With r2SCAN+D4, we obtain for C2N2S in Pmn21, orthorhombic a formation enthalpy of 0.7 eV/atom.